Calculated properties

crystal & space group & system & method & remark & result \\
\hline
C on O's site with added H near the interface of amorphous HfO2 on amorphous InGaZnO4 & - & 6.7 Å into the amorphous InGaZnO4 from interface 1 & HISS & one site in one model; one charge is only metastable; the glass itself may hold the carrier; the passivant doesn't stay bonded at the defect; a nearby site is lower; a lower state of another sort isn't counted; includes a wider rearrangement of the stack; an unsure charge correction; the same calculation in HSE06 missed its lab check & E_t − E_v (+7/+5), a-InGaZnO4 3.89 eV \\
layered hexagonal (held flat) Al0.67Sc0.33N with C on 2.08% of the anion sites and O on 2.08% of the anion sites & - & stress-free, one quasi-random Al32Sc16CN46O cell & HSE06 on r²SCAN+rVV10 geometries & not checked against measurements & valence band offset relative to the wurtzite phase (anion-aligned) 0.93 eV; ΔE_c relative to wurtzite (anion-aligned) -0.48 eV \\
W (tungsten) & Pm-3n, no. 223 & vacancy-mediated migration of gallium, W-site substitutional–vacancy pair, vacancy also on the W site & DFT (r2SCAN) & - & net Bader charge of the Ga atom in the transition state -0.17 e; transition-state gallium magnetic moment 0 μB; defect relaxation volume in the saddle-point configuration -7.8 Å³; shortest Ga–W separation in the transition-state geometry 2.54 Å \\
the gas-phase dissociation AsMe2(OSiMe3) → AsMe(OSiMe3) + CH3 & - & - & B2GP-PLYP-D3(BJ)//ωB97X-D3(BJ) & not checked against measurements & dissociation energy at 0 K 2.65 eV \\
uncovered (110) face of molybdenum & - & surface Mo atom (bonded to 10 Mo, and to Hf of the adsorbate; 0.1 Å below the adsorbate-free surface's top heavy atom) beside intact adsorbed Hf(OEt)4, surface coverage 0.65 nm⁻² & RPBE ΔSCF on r²SCAN+rVV10 geometries & its lab check passed, but had no case like this & Mo 3d5/2 binding energy (referenced to the Fermi level, calibrated to one measured line) 227.39 eV; Mo 3d5/2 CLS relative to the substrate component -0.50 eV \\
6-layer stack of BN in Ab Ca Ab Bc Ca Ab stacking & - & stacking listed bottom to top, anions in uppercase & r²SCAN+rVV10 & not checked against measurements & V_5 − V_4 (mean electrostatic potential at each layer's atoms, layers numbered from the bottom) 122.3 mV; net electron transfer from layer 4 to the overlying layer 5 -3.21 ×10¹² cm⁻²; V_6 − V_5 (mean electrostatic potential at each layer's atoms, layers numbered from the bottom) 93.9 mV; net electron transfer from layer 5 to the overlying layer 6 -2.95 ×10¹² cm⁻² \\
amorphous indium gallium oxide with an atomic In:Ga ratio of 1:2 & - & O atom (of those within 4 Å) whose 1s level changes most at an O vacancy holding one H (charge +1) & HSE06 on r²SCAN geometries & such values missed their lab check; a learned potential made the glass; some sites aren't minima in HSE06; some sites include a lasting rearrangement of the glass & 3-site mean of the magnitude of C_Q = eQV_zz/h for O-17 bound to 2 In and 2 Ga 2.44 MHz; 11-site mean of the magnitude of C_Q = eQV_zz/h for O-17 bound to 1 In and 2 Ga 5.33 MHz \\
Zr on Al's site near the interface of amorphous ZrO2 on amorphous Al2O3 & - & 1.0 Å into the amorphous Al2O3 from interface 1, at a site bonded to 5 O & hybrid DFT (HSE06) & one site in one model; the glass itself may hold the carrier; not converged with the cell's size; this method missed its lab check; includes rebonding & configuration-coordinate difference ΔQ between the +1 and -1 charge states 10.2 amu^½ Å \\
pristine β-Si3N4(0001) & - & F atom (bonded to C; one of 6 alike) of intact adsorbed hexafluoroacetylacetone (enol), surface coverage 0.67 nm⁻² & PBEsol ΔSCF on r²SCAN+rVV10 geometries & its lab check passed, but had no case like this; the surface is metastable, as it has a lower form; at best metastable, as a reacted form is lower & F 1s binding energy (referenced to the vacuum level of the adsorbate-free surface, calibrated to one measured line) 693.47 eV \\
the reactant complex of the gas-phase ligand exchange SiH3N(CH3)2 + SnCl4 → SiH2ClN(CH3)2 + SnHCl3 & - & singlet & PW6B95-D3(BJ)//ωB97X-D3(BJ) & not checked against measurements & enthalpy at 298 K with respect to the infinitely separated reactants -45.3 kJ/mol \\
interstitial H in amorphous In-Sn oxide (In:Sn = 1:1) & - & mean over sites, Fermi level at the conduction band minimum, against ½H2 & HISS & a learned potential made the glass; not checked against measurements; some of its traps are shallow in r2SCAN, and may ionise in a larger cell & defect formation energy E^f[X^q] for q = -1 0.29 eV \\
SiO2(101) (α-cristobalite, OSiMe3: 2.4 nm⁻², OH: 2.4 nm⁻²) & - & Al atom (bonded to H and 2 C, and to O of the surface) of intact adsorbed AlHMe2, surface coverage 0.61 nm⁻² & r²SCAN on r²SCAN+rVV10 geometries & one of several forms of this termination & Bader atomic charge q(Al) in the electronic ground state 2.27 e; q_Bader(Al) with the core hole (hole charge included) 2.33 e; ΔN_Bader of the adsorbate (core-hole state minus ground state, overestimates charge transfer) 0.17 \\
a-GeSe & - & reaction Ge-Se + HF → Ge-F + H-Se of one molecule with one Ge-Se bond, single typical bond, r = 2.4 Å, nearest neighbors 2 Se + 2 Ge for the attacked Ge and 2 Ge for the leaving Se, θ(Ge–Se–Ge) = 96° & PBE0-D3(BJ) on r²SCAN+rVV10 geometries & a learned potential made the glass; the attacked bond doesn't fully break & computed supercell bandgap at the Γ point in the transition state 1.88 eV; computed product-state energy gap of the cell at the Gamma point 1.95 eV \\
amorphous In-Ga-Zn oxide (In:Ga:Zn = 1:3:2) & - & Ga atom (neighbours O at 1.84, 1.85, 1.86 and 1.92 Å; nearest metal Zn at 2.82 Å; 4.86 Å from the defect) at an O vacancy with one H 3.6 Å away (charge 0; as H on metal; the missing O was bonded to 1 Ga and 3 Zn; the metals nearest to the vacant site are Zn at 1.4 Å, Ga at 1.8 Å, Ga at 3.2 Å, Zn at 3.4 Å and Ga at 3.6 Å) & HSE06 on r²SCAN geometries & not checked against measurements; a learned potential made the glass; this method's Ga and In couplings were 30 to 70% too small in two measured radicals; the isotropic part lacks core polarization; this form is never the stable one in HSE06 & ⁶⁹Ga isotropic hyperfine coupling constant 68.4 MHz; smallest-magnitude ⁶⁹Ga A-tensor principal value 65.6 MHz; principal ⁶⁹Ga HFCC (middle in magnitude) 65.7 MHz; largest-magnitude ⁶⁹Ga A-tensor principal component 73.7 MHz \\
gas-phase reaction CuO → Cu + O & - & - & CCSD(T)//PBE0-D3(BJ) & not checked against measurements; a large T1 diagnostic; the program warned about an electronic state & reaction enthalpy at 298 K 274.1 kJ/mol \\
amorphous Ga2O3 & - & Ga atom (bonded to 5 O at 1.89 to 2.02 Å) (the lower in coupling of 2 such), pristine, quenched model 5 & LAK on r²SCAN geometries & such values missed their lab check; a learned potential made the glass & quadrupole interaction constant C_Q of the ⁷¹Ga nucleus -8.0 MHz \\
gaseous GaMe3(SMe2) & - & name: (dimethyl sulfide)trimethylgallium & binary-encounter-Bethe (BEB) theory on G0W0 levels//ωB97X-D3(BJ) & this method missed its lab check & peak total electron-impact ionisation cross-section 23.7 Å² \\
interstitial H near the interfaces of the Hf0.5Zr0.5O2/SiO2/Si(001) structure & - & 0.7 Å into the amorphous SiO2 from interface 1, the upper (001) face of Si against SiO2, bonded to 2 Si at charge +1, bonded to 1 Si at charge -1, Fermi level at the VBM of Si, against H2 molecules & hybrid DFT (HSE06) & one site in one model; its rebonding leaves an atom further out short of a bond; not checked against measurements & E^f (q = 0) 1.31 eV \\
formation of CH3CHOH* and H* from CH3CH2OH* on the Ir(111) slab with Cp preadsorbed at a surface density of 1.9 nm⁻² & - & surface cell area 1.61 nm² & rev-vdW-DF2 & not checked against measurements; the layer has a lower arrangement that the search missed & Δ_rE for separately adsorbed species -0.22 eV \\
(2×2)-O/Ru(0001) (0.25 ML, hcp hollow) & - & C atom (bonded to N and 3 C; one of 2 alike) of intact adsorbed SiH2(NHtBu)2, surface coverage 0.57 nm⁻² & PBEsol ΔSCF on r²SCAN+rVV10 geometries & not checked against measurements; at best metastable, as a reacted form is lower & core-level C 1s binding-energy shift (relative to C bonded to N and 3 C in gaseous SiH2(NHtBu)2, after adding the adsorbate-free surface's work function) -0.42 eV \\
hydroxylated monoclinic HfO2(-111) surface with terminal and bridging OH densities of 2.3 and 2.3 nm⁻², respectively & - & reaction O-H* + SiMe3(NHSiMe3) → O-SiMe3* + SiMe3(NH2) (first ligand exchange), 1.31 nm² surface cell & r²SCAN+rVV10 & this method missed its lab check on barriers; a higher saddle may lie on the way; other bonds change too; the barrier may be largely the molecule's release from another site & saddle-point energy relative to the separated reactants -0.43 eV; reverse activation energy from the adsorbed products 1.78 eV; E_a,overall incl. desorption (largest energy increase from any state to a later one) 1.29 eV \\
lone Rh adatom at a square-microfaceted A step on Ag(111) & - & - & transition-state theory on PBEsol with r²SCAN+rVV10's prefactor & the same calculation in r2SCAN+rVV10 missed its lab check on barriers; the adatom is metastable, as it's lower once it enters or rearranges the surface & hopping rate per path along the step edge, at its foot, at 25 °C 180 s⁻¹; hopping rate per path along the step edge, at its foot, at 100 °C 22000 s⁻¹; hopping rate per path along the step edge, at its foot, at 250 °C 5.1e+06 s⁻¹; hopping rate per path along the step edge, at its foot, at 400 °C 1e+08 s⁻¹ \\
amorphous gallium zinc oxide with an atomic Ga:Zn ratio of 1:5 & - & O atom (bonded to 1 Ga and 3 Zn; 2.63 Å from the defect) at an O vacancy holding one H (charge -1; as H on metal; the missing O was bonded to 5 Zn; nearest metals Zn at 2.0 Å, Zn at 2.0 Å, Zn at 2.2 Å, Zn at 2.4 Å and Zn at 2.5 Å) & HSE06 on r²SCAN geometries & such values missed their lab check; a learned potential made the glass; it may ionize in a larger cell; metals trap two of the electrons, and in HSE06 such forms are almost never as stable as charge +1 & ¹⁷O quadrupole coupling C_Q (eQV_zz/h) -3.14 MHz \\
NbAl3 (niobium trialuminide) & I4/mmm, no. 139 & vacancy-mediated migration of bismuth, Al-substitutional, in a pair with V_Al, rich limits at Δμ_i = 0 or zero vacancy formation energy, whichever is reached first, without other compounds & RPBE on r²SCAN geometries & the same calculation in r2SCAN missed its lab check; diffusion in real samples may be far faster & diffusion activation energy at the equilibrium vacancy concentration under Nb-rich conditions 1.74 eV; diffusion activation energy at the equilibrium vacancy concentration under Al-rich conditions 2.29 eV \\
breaking of the Si-O bond of Si(OH)3-OGe(OH)3 by water with NH3 helping, in aqueous solution, a cluster model of SiGe's oxide & - & 3 extra explicit H2O, [etchant] = 1 M, associative pathway & PBE0-D3(BJ)/SMD//B3LYP-D4 & this method missed its lab check; the change with temperature is unreliable & log10(k_Eyring/s⁻¹) per bond at 80 °C with 1 mol/L etchant 3.2 \\
Sb2Te3 (antimony telluride) & - & Sb primary knock-on atom (PKA), tetradymite structure, PKA bonded to 6 Te, 140-atom supercell at 0 K, r2SCAN+rVV10 lattice constants, recoil direction [-0.07 1 -0.93 -0.04], 44° off the nearest bond direction, impact parameter 2.0 Å to the Sb atom 3.8 Å ahead & r²SCAN molecular dynamics & - & maximum excursion d_max of the primary knock-on atom (PKA) following a recoil of 6.91 eV 2.90 Å; maximum excursion d_max of the primary knock-on atom (PKA) following a recoil of 8.29 eV 3.15 Å; maximum excursion d_max of the primary knock-on atom (PKA) following a recoil of 9.09 eV 3.39 Å; maximum excursion d_max of the primary knock-on atom (PKA) following a recoil of 9.95 eV 3.59 Å \\
reaction Ti(N(CH3)2)3(Cp)* → Ti(CH3NCH2)(N(CH3)2)2(Cp)* + H* on Si/Ti-terminated C54-TiSi2(131) (axes a < b < c) & - & - & RPBE//rev-vdW-DF2 & an adsorbate's ring lies on the surface, and has nearly left its metal; the barrier may be too low, as DFT didn't follow the whole path; the reactant is unbound in this method, so this means little & E_TS − E_IS, with the adsorbed reactant as initial state 1.23 eV \\
H3PO4-promoted aqueous hydrolysis of SiF3-H at the Si-H bond & - & 3 extra explicit H2O, [etchant] = 1 M, associative pathway & ωB97M-V/SMD//B3LYP-D4 & this method missed its lab check; the change with temperature is unreliable & Gibbs free energy barrier at 80 °C (largest rise from the reactants or any preceding minimum) 82.5 kJ/mol; log10(k_Eyring/s⁻¹) per bond at 80 °C with 1 mol/L etchant 0.7; Gibbs free energy barrier at 160 °C (largest rise from the reactants or any preceding minimum) 96.7 kJ/mol; log10(k_Eyring/s⁻¹) per bond at 160 °C with 1 mol/L etchant 1.3 \\
V2AlC (vanadium aluminum carbide) & P63/mmc, no. 194 & MAX phase, relaxed shear along [2-1-10] on (0001) & DFT (r2SCAN) & - & stored elastic energy under 15.8% shear deformation 119.9 meV/atom; stored elastic energy under 17.5% shear deformation 138.7 meV/atom \\
ScAl7N8 & Cm, no. 8 & bromine replacing nitrogen, atomically ordered alloy, substitution at the 2a Wyckoff site, 4 neighbouring Al atoms, average site–Al distance 1.94 Å & DFT (r2SCAN) & - & number of singly occupied orbitals in the +2 charge state 0.0; number of singly occupied orbitals in the +1 charge state 1 \\
cleavage of one Al–CH3CH(CH2)CH3 bond in adsorbed Al(CH3CH(CH2)CH3)3 to give Al(CH3CH(CH2)CH3)2* + CH3CH(CH2)CH3* on the mixed-terminated (Al/Sc) Al3Sc(111) slab precovered by 6.9 Cl atoms per nm² & - & surface cell area 2.03 nm² & rev-vdW-DF2 & this method missed its lab check on clean surfaces' barriers; the layer rearranges into a higher form than its reference, and a lower one may exist; it binds differently on the clean surface & E_TS(covered) − E_TS(clean), both relative to the gas phase 1.24 eV \\
orthorhombic yttrium fluoride & Pnma, no. 62 & bromine replacing fluorine, at the 4c lattice site, which has 3 yttrium and 8 fluorine atoms as neighbours (mean distance 2.63 Å) & DFT (r2SCAN) & - & Br local moment for q = +1 (PAW sphere) 0.56 μB; Br local moment for q = -3 (PAW sphere) 0.00 μB \\